Simulation summary

ordered InP0.6As0.4 (space group C2), (100)-oriented surface, 9.4-Å-thick slab by EV93 => electron affinity 3.14 eV
ZrTe2 (space group C2/m), (010)-oriented surface, 5.8-Å-thick slab by vdW-DF3-opt1 (remark: doubtful: it includes the strain energy of another functional's geometry) => surface energy γ 1.08 J/m^2
C40 WSi2, Au at the W position, 1-in-9 replacement by optPBE-vdW => ΔE_sub 3.70 eV
HfZrS2Se2 (space group P2/m), neutral Hf vacancy defect (next to 2 S and 4 Se), vs. pure elements, 24 atoms/cell by rVV10 => ΔEf 6.79 eV
CaLaPd5As2 (space group P4/mmm), neutral antisite As on the Pd sublattice (12-fold site), simulation box of 36 atoms by r2SCAN meta-GGA => maximum host-atom displacement Δr_max 0.624 Å
Pd2PtAl (space group P4/mmm) by DFT (PBEsol) => transverse elastic wave velocity in the polycrystal 2.415 km s⁻¹, Debye temperature (elastic) 332.6 K
Sc2TiGa9 (space group P4/mmm), neutral Sc interstitial, 24-atom cell by r2SCAN meta-GGA => density of states N(E) averaged over approximately EF ± 0.4 eV 0.382 states/eV per atom
α-Ta2C (space group P-3m1), Ir at the Ta position, 16.7% Ir doping by HSEsol => density of states N(E) averaged over approximately EF ± 0.4 eV 0.352 states/eV per atom
gittinsite (CaZrSi2O7), B at the Si position, 1-in-6 replacement by SevenNet-l3i5 (machine-learned potential) => ΔE_sub 3.69 eV
Mg2FeGa3 (space group P6_3/mmc), (10-10)-oriented surface, 13.5-Å-thick slab by DFT-LDA => density of states N(E) averaged over approximately EF ± 0.2 eV 0.451 states/eV per atom, maximum local spin moment 1.376 μB
MnIr3 (space group P63/mmc) by DFT (PBEsol) (remark: not the ground state) => transverse elastic wave velocity in the polycrystal 2.895 km s⁻¹, Debye temperature (elastic) 404.9 K
Zn5S2SeTe2 (space group Cm) by DFT (PBEsol) => mean atomic volume 23.0 Å³ per atom
TaMoGe2Si2 (space group Amm2) by r²SCAN+SOC => density of states N(E) averaged over approximately EF ± 0.4 eV 0.271 states/eV per atom
MgYAu2Zn2 (space group P-3m1) by PET-MAD-S 1.6 (machine-learned potential) => lowest ω_opt(Γ) (< 0 if imaginary) 62.17 cm-1
In3AlPSb3 (space group R3m) by WC => formation enthalpy -0.09 eV per atom
Rh3Ni (space group Pm-3m), Zn at the Ni position, 1-in-8 replacement by HSE06 hybrid DFT (remark: doubtful) => total spin moment ms of the cell 24.07 μB